First-principles data

compound  space group  case  method  remark  result  experiment
BiSc3(BO3)4  R32  -  DFT-r2SCAN  -  formation energy from the elements -2.95 eV/atom  -
(10-1) NaY5W12O32 surface  P2/m  -  DFT-r2SCAN  may be polar  surface energy γ 0.96 J/m^2  -
BiSc4Ti3NbO16  P-1  -  DFT-r2SCAN  -  modulus of elasticity in shear 53 GPa; tensile modulus 142 GPa  -
TiGeF6  P1  -  DFT-HSE06  -  calculated bandgap 4.86 eV  -
(0001) ζ-Ta4C3 surface  -  -  DFT-r2SCAN  -  work function Φ 4.84 eV  -
Mg3ScN3  P63/mmc  neutral vacancy on the nitrogen sublattice, N-rich  DFT-r2SCAN  -  formation enthalpy 3.49 eV  -
(101) Cs2SnWN4 surface  I-4  -  r2SCAN+rVV10  may be polar  surface energy γ 1.02 J/m^2  -
Al3VO6  R-3  -  r2SCAN+U  -  net magnetization 0.00 μB/atom  -
reedmergnerite (NaSi3BO8)  -  -  G0W0 from r2SCAN  -  calculated G0W0 band gap 9.11 eV  -
CaFe4Pt2  P42/mnm  -  DFT-r2SCAN  -  site magnetic moment (max.) 3.10 μ_B; magnetic polarization J 1.29 T; absolute value of the spin polarization at E_F 54 %; energy gain of the FM state over the most stable alternative spin configuration 71 meV per magnetic atom  -
Hf4AlSb2N2  P63/mmc  non-spin-polarized  r2SCAN+rVV10  -  volume 18.0 Å³/atom  -
Mg13Ni4VO18  P4/nmm  -  r2SCAN+U  -  density 4.41 g/cc; signed distance to the hull of all other phases (positive above) 33 meV atom⁻¹  -
(100) Mn3NiGe3 surface  Pnma  -  DFT-r2SCAN  -  surface energy γ 1.40 J/m^2  -
ordered Hf0.5Ti0.5C  R-3m  neutral vacancy on the carbon sublattice  DFT-r2SCAN  -  energy to create a vacancy of the most electronegative constituent 0.84 eV; vacancy-induced change in total magnetic moment 0.00 μ_B  -
Na2LiSi2B6  P-3m1  -  DFT-r2SCAN  -  formation energy from the elements -0.14 eV/atom  -
Zn3WO6  I-42m  -  DFT-HSE06  -  calculated bandgap 3.57 eV  -
hexagonal Ga2S3  P61  (11-20) surface  DFT-r2SCAN  -  surface energy γ 0.56 J/m^2  -
Ru3B2  P-62m  -  DFT-r2SCAN  -  modulus of elasticity in shear 171 GPa; tensile modulus 434 GPa  -
(20-23) AlTi4N3 surface  P63/mmc  -  DFT-PBEsol  -  surface energy γ 2.31 J/m^2  -
V3WO8  Cmmm  -  DFT-r2SCAN  -  formation energy from the elements -2.58 eV/atom  -
Ta2Sb  P4/nmm  -  r2SCAN+D4  -  density 12.65 g/cc; signed distance to the hull of all other phases (positive above) 74 meV atom⁻¹; total density of states (TDOS) at E_F 0.39 per eV per atom  -
KPbBiTeO6  R-3  -  DFT-HSE06  -  calculated direct band gap 4.02 eV; calculated E_g^SOC 3.89 eV  -
(01-15) Zr4V2W3Re3 surface  R-3m  -  DFT-r2SCAN  -  surface energy γ 3.09 J/m^2  -
NiAs-type IrSb  -  -  DFT-r2SCAN  -  density 13.34 g/cc; signed distance to the hull of all other phases (positive above) 95 meV atom⁻¹; cohesive energy 5.07 eV/atom; total density of states (TDOS) at E_F 0.45 per eV per atom  -
CdZnSi2As4  I-42m  -  HSEsol  -  volume 22.2 Å³/atom  -
(20-1) Co2PtGe4As2 surface  P21/c  -  DFT-r2SCAN  -  work function Φ 4.68 eV  -
NaLi3Mg6W10N20  Pmm2  -  DFT-r2SCAN  -  net magnetization 0.00 μB/atom  -
Pt2GaSi  P21/m  -  DFT-r2SCAN  -  volume 15.5 Å³/atom  -
HgWO4  Pca21  -  r2SCAN+rVV10  -  formation energy from the elements -1.74 eV/atom  HgWO4 (C2/c): formation enthalpy -937 kJ/mol (298 K)
CaGaAlSi  P3m1  -  DFT-r2SCAN  -  density 3.16 g/cc; signed distance to the hull of all other phases (positive above) 84 meV atom⁻¹; cohesive energy 3.66 eV/atom; total density of states (TDOS) at E_F 0.28 per eV per atom  -
Na3CuO2  Ibam  -  DFT-r2SCAN  -  K_0 57 GPa  -
PbY8Ta3O21  C2  -  r2SCANh  -  volume 13.3 Å³/atom  -